Computed values

A nanosheet of ZrSnTi2Se8 was studied in DFT-PBEsol, where its mixing energy relative to isostructural ZrTiSe4 and SnTiSe4 sheets equals 15.78 meV atom⁻¹.